Calculated properties

Crystal	Space group	System	Functional	Remark	Result
NaO₃	Imm2	-	HSE03	-	theoretical Eg 0.00 eV
Mg₂NbPd₃(110) surface	P4/mmm	slab thickness = 4.1 Å	HSE	doubtful: it includes the strain energy of another functional's geometry	surface energy γ 1.53 J m-2
CsBi₂Br₇	P-1	neutral bromine monovacancy (V_Br) (site 4 of 7), 40-atom supercell	r2SCAN+rVV10	-	net spin magnetic moment per cell 1 μ_B; highest spin magnetic moment among all atomic sites 0.298 μ_B
Mn2ZnGa	Fm-3m	(110) surface, 6.2 Å film	GGA-PBEsol	-	net spin moment 1.46 μB/atom
Au₄Cu₃	I4/mmm	-	GGA-PBEsol	-	formation enthalpy -0.03 eV per atom
SrCa₃Pt	Pm-3m	-	rev-vdW-DF2	-	VRH Poisson's ratio 0.257
La₃CdAlS₇	P6₃	-	HSE	-	theoretical largest eigenvalue gap in the neighborhood of the Fermi level 3.327 eV; theoretical HOMO-LUMO gap 3.327 eV
LaTaGe	P4/nmm	silicon replacing germanium (Si_Ge), 1 out of 8	r2SCAN+SOC	doubtful: it includes the strain energy of another functional's geometry	substitution energy E_sub 0.05 eV
La₂IrPd	P2₁/m	-	PET-MAD-S 1.6 (machine-learned potential)	-	volume per atom 24.1 Å^3/atom
GaSiO₃	P-31m	-	SCAN+rVV10	-	formation enthalpy -2.36 eV per atom
Y3ScAl4	P4/mmm	(110) surface, 9.9 Å film	AM05	doubtful: it includes the strain energy of another functional's geometry	surface energy γ 1.32 J m-2
Cs₅HF₄(110) surface	I4/m	slab thickness = 20.1 Å	optPBE-vdW	doubtful: it includes the strain energy of another functional's geometry	surface energy γ 0.32 J m-2
RbNaHg₂Br₆	R-3	silver replacing mercury (Ag_Hg), 1 out of 8	r²SCAN	-	net spin magnetic moment per cell 0.999 μ_B; highest spin magnetic moment among all atomic sites 0.293 μ_B
Mg₁₄AgIn	P4/mmm	neutral magnesium monovacancy (V_Mg) (site 3 of 5), 32-atom supercell	GGA-PBEsol	-	mean density of states in a window of roughly ±0.4 eV centred on EF 0.432 states/eV per atom
ZrNbTa₂Ge₂	P4mm	-	r²SCAN	-	mean density of states in a window of roughly ±0.4 eV centred on EF 0.408 states/eV per atom
Ag₄SnSiS₂Te₄	Cm	-	WC	doubtful: it includes the strain energy of another functional's geometry	formation enthalpy -0.08 eV per atom